gaseous Hdmamp, name: 1-dimethylamino-2-methyl-2-propanol; B2GP-PLYP-D3(BJ)//ωB97X-D3(BJ); vertical ionization energy 8.51 eV; adiabatic ionization energy 7.41 eV
fluorine as an impurity at the asymmetrical 52.2° (3 -4 0)//(2 -11 10) boundary (Σ = 75) in b.c.c. molybdenum, lowest arrangement found, 2.69 solute atoms per nm²; PBEsol + Landauer transport (remark: the same calculation in r2SCAN missed its lab check on pure metals' clean boundaries; the solute changed the boundary's structure; a lower structure may exist); specific resistance added to the clean boundary's 0.134 fΩ m²; specific resistance 1.04 fΩ m²; mean electron reflection probability (incident from the (3 -4 0) grain) 56.2 %; mean electron reflection probability (incident from the (2 -11 10) grain) 55.5 %; Landauer conductance per area 0.5370 ×10¹⁵ S/m²
RhAl (Pm-3m, no. 221), free-standing [111] nanowire (d = 0.57 nm), wire stoichiometry Al5Rh5, 10 atoms in the 1D unit cell, temperature 300 K, axial current flow; PBEsol + non-self-consistent spin-orbit coupling on rescaled r²SCAN geometries (remark: not checked against measurements); ballistic conductance (Fermi level shifted by -0.2 eV) 1.88 G₀; ballistic conductance (Fermi level shifted by -0.1 eV) 1.88 G₀; ballistic conductance (Fermi level shifted by +0.1 eV) 2.72 G₀; ballistic conductance (Fermi level shifted by +0.2 eV) 2.71 G₀
LiNbO3 (R3c, no. 161), LiNbO3 structure, sheared on the (01-12) plane in the [0-111] direction, all other stresses zero; r²SCAN (remark: on a k-mesh that may miss the band edges); calculated band gap (at 0% shear strain) 4.00 eV; calculated band gap (at 1.4% shear strain) 4.00 eV; calculated band gap (at 3.5% shear strain) 3.99 eV; calculated band gap (at 7% shear strain) 3.95 eV; calculated band gap (at 10.5% shear strain) 3.89 eV; calculated band gap (at 14% shear strain) 3.84 eV
O adatom on a bare ZrN(100) slab, at an adsorbate coverage of 0.73 per square nanometre; vdW-DF2 (remark: a bond of the surface opens); shortest bond from adsorbate O to surface Zr 1.81 Å
the gas-phase dissociative electron attachment e⁻ + ZrPhCl3 → ZrCl3 + Ph⁻; ωB97M-V//ωB97X-D3(BJ) (remark: not checked against measurements); thermochemical threshold energy at 0 K 2.29 eV
hydroxylated α-Al2O3 (0001) facet with bridge-bonded OH at a surface concentration of 15.3/nm², Cl atom (in Cl3MoO; bonded to Mo; accepting an H bond from O; one of 3 alike) of the adsorbed product of the step O-H* + MoOCl4 → O-MoOCl3* + HCl, surface concentration Γ = 0.73 nm⁻²; r²SCAN on r²SCAN+rVV10 geometries (remark: the product may have lower forms); Bader charge of Cl (ground state) -0.54 e; Bader charge of Cl (with the core hole, counting its charge) 0.07 e; adsorbate's gain of Bader electrons with the core hole (which overstates the charge transfer) 0.24; range of the initial-state Cl 2p3/2 shifts over the like atoms (highest less lowest) 0.39 eV
an isolated pair of neutral Sc and Ni atoms, lowest electronic state found; scalar-relativistic r²SCAN; energy of the next electron configuration found above the lowest (1.6 Å apart) 0.35 eV; energy of the next electron configuration found above the lowest (1.8 Å apart) 0.57 eV
gas-phase dissociative electron attachment e⁻ + SiMe(NMe2)3 → Si(NMe2)3⁻ + CH3; PBE0-D3(BJ)//ωB97X-D3(BJ) (remark: not checked against measurements); thermochemical threshold energy at 0 K 2.88 eV
F dopant at the O site of amorphous In-Ga-O with cation ratio In:Ga = 1:2, where the host O had bonds of 1.78 Å to Ga and 2.05 and 2.12 Å to In, Fermi level at the bottom of the conduction band, with respect to 1/2 F2 and 1/2 O2; HISS (remark: a learned potential made the glass; not checked against measurements; one site in one model); formation energy (charge +1) -0.09 eV
beta-Si3N4 (P63/m, no. 176), vacant Si site, charge -1, spin 1/2, about C1 symmetry, nucleus: Si with 4 N at 1.73 to 1.74 Å, 3.92 Å from the atom with the most spin; r²SCAN on HSE06 geometries; net spin on the atom (in its Voronoi cell) 0.003 electrons
monoclinic Ga2O3, Te atom occupying an O lattice site, O site in a shell of 4 Ga, mean radius 2.01 Å, charge states +6 and +5 with net moments of 0 μB and 1 μB respectively, the +5 state being metastable; DD-r²SCAN (remark: it has rearranged away from the named sites; the same atoms are lower as another defect; one charge is never the lowest (negative U); an unsure charge correction; one vibration describes it poorly; the host also self-traps holes; from an extrapolated curve; such barriers missed their lab check, and real ones can be far lower); Marcus capture barrier (hole capture at charge +5) 0.04 eV
Al(701) slab (Fm-3m, no. 225), miscut from (100), without reconstruction; r²SCAN+rVV10 on rescaled PBEsol geometries (remark: not checked against measurements); work function 4.3 eV; vs experiment: Al (Fm-3m): work function = 4.28 eV (clean metal electrode)
reaction CH3CNC* + O* → CH2CNC* + OH* on the Ru(10-15) surface; RPBE//rev-vdW-DF2; activation barrier from the separately adsorbed reactants 1.72 eV
HBr on a free-standing WS2 monolayer, not dissociated, surface concentration 0.72E14 cm-2; r²SCAN+rVV10; deformation energy of the surface 0.00 eV; deformation energy of the adsorbate 0.00 eV; interaction energy of the deformed adsorbate and surface -0.17 eV; nonlocal dispersion term of the adsorption energy -0.11 eV; zero-point energy change on adsorption 0.02 eV; highest harmonic wavenumber of the adsorbate 2499 cm-1
SrTiO3 (perovskite, 4 f.u.) with 1 Sc-for-Ti and 1 Nb-for-Ti substitutions, energetically preferred among sampled configurations, mechanically free, P1 structure; DD-PBE0 on r²SCAN+rVV10 geometries (remark: not checked against measurements); calculated band gap 3.9 eV